First-principles data

With r2SCAN, we obtain for Ti2Si [I4/mcm] a temperature coefficient of resistivity at room temperature of 0.40 % per K, an electrical resistivity at 77 K of 2.4 μΩ cm, a resistivity of a 8 nm nanowire along the most favorable of the three axes at room temperature of 27 μΩ cm, a current-weighted MFP at room temperature of 9.0 nm, a Drude relaxation time at room temperature of 19 fs and an electronic contribution to the thermal conductivity at room temperature (Wiedemann–Franz law) of 28 W/m-K. Calculations on Pt4Ca2P3 [I-4m2, no. 119] with PBEsol + SOC (remark: Its bands change steeply within kT of the Fermi level, as in a semimetal, so the values depend strongly on where the functional puts the bands' edges) yield a temperature coefficient of resistivity at room temperature of 0.34 % per K, an electrical resistivity at 77 K of 95 μΩ cm, a resistivity of a 8 nm nanowire along the most favorable of the three axes at room temperature of 340 μΩ cm, a current-weighted MFP at room temperature of 1.3 nm, a Drude relaxation time at room temperature of 1.8 fs and an electronic contribution to the thermal conductivity at room temperature (Wiedemann–Franz law) of 1.8 W/m-K. Calculations on Y2PS [R-3m] with r2SCAN yield a temperature coefficient of resistivity at room temperature of 0.38 % per K, an electrical resistivity at 77 K of 1.9 μΩ cm, a resistivity of a 8 nm nanowire along the most favorable of the three axes at room temperature of 35 μΩ cm, a current-weighted MFP at room temperature of 11 nm, a Drude relaxation time at room temperature of 12 fs and an electronic contribution to the thermal conductivity at room temperature (Wiedemann–Franz law) of 49 W/m-K. Calculations on AlPtHo [Pnma, no. 62] with r2SCAN yield a temperature coefficient of resistivity at room temperature of 0.36 % per K, an electrical resistivity at 77 K of 5.8 μΩ cm, a resistivity of a 8 nm nanowire along the most favorable of the three axes at room temperature of 41 μΩ cm, a current-weighted MFP at room temperature of 7.3 nm, a Drude relaxation time at room temperature of 12 fs and an electronic contribution to the thermal conductivity at room temperature (Wiedemann–Franz law) of 23 W/m-K.